{"formula": "Ba2MgGa2P4", "sg": "C2/m", "case": "mobile electrons", "xc": "HSE06 + SOC", "Seebeck coefficient at 900 K (doping 1e+18 per cm³) [μV/K]": -365, "Seebeck coefficient at 900 K (doping 1e+19 per cm³) [μV/K]": -452, "Seebeck coefficient at 900 K (doping 1e+20 per cm³) [μV/K]": -262, "Seebeck coefficient at 900 K (doping 1e+21 per cm³) [μV/K]": -69}
{"formula": "BaInAsO", "sg": "Pmc21", "case": "mobile electrons", "xc": "r2SCAN + SOC", "remark": "The undoped crystal's own electrons and holes change the coefficient by 10 μV/K or more up to 10¹⁸ per cm³ at 900 K, and the second set's often at heavier doping and lower temperature too. Those values hang on the gap, and on giving electrons and holes the same relaxation time. r2SCAN usually makes a gap too narrow. HSE06 gives these bands a gap of 1.08 eV", "Seebeck coefficient at 900 K (doping 1e+18 per cm³) [μV/K]": -296, "Seebeck coefficient at 900 K (doping 1e+19 per cm³) [μV/K]": -302, "Seebeck coefficient at 900 K (doping 1e+20 per cm³) [μV/K]": -137}
{"formula": "orthorhombic PbCl2", "case": "hole carriers", "xc": "HSE06 + SOC", "Seebeck coefficient at 900 K (doping 1e+18 per cm³) [μV/K]": 815, "Seebeck coefficient at 900 K (doping 1e+19 per cm³) [μV/K]": 617, "Seebeck coefficient at 900 K (doping 1e+20 per cm³) [μV/K]": 419, "Seebeck coefficient at 900 K (doping 1e+21 per cm³) [μV/K]": 228}
{"formula": "SrLaAgSe2S", "sg": "Cmcm", "case": "mobile electrons", "xc": "HSE06 + SOC", "Seebeck coefficient at 900 K (doping 1e+18 per cm³) [μV/K]": -606, "Seebeck coefficient at 900 K (doping 1e+19 per cm³) [μV/K]": -409, "Seebeck coefficient at 900 K (doping 1e+20 per cm³) [μV/K]": -220, "Seebeck coefficient at 900 K (doping 1e+21 per cm³) [μV/K]": -74}